formula, case, functional, remark, result
amorphous In-Ga-Zn oxide (In:Ga:Zn = 3:1:2), "Ga atom (bonded to 5 O; 3.66 Å from the defect) at interstitial H (charge -1; as H on metal; nearest metals In at 1.7 Å, Zn at 2.4 Å, Zn at 2.4 Å, Zn at 2.5 Å and In at 2.8 Å)", r2SCAN, "such values missed their lab check; a learned potential made the glass; usually not the lowest form at this charge; the sign means little, as η is near 1", C_Q (e²qQ/h) of ⁷¹Ga 9.6 MHz; η (EFG) 0.91
SiBr2I_ads → SiBr2_ads + I_ads on silicon-terminated tetragonal MoSi2(112), -, harmonic transition-state theory on RPBE//rev-vdW-DF2, the saddle is mainly another motion than the bond's breaking, "base-10 logarithm of the forward reaction rate constant in s⁻¹ at 200 °C 8.3; base-10 logarithm of the forward reaction rate constant in s⁻¹ at 300 °C 9.0; base-10 logarithm of the forward reaction rate constant in s⁻¹ at 400 °C 9.5; log10 of the reverse rate constant in s⁻¹ at 300 °C, per site at unit coverages 6.3"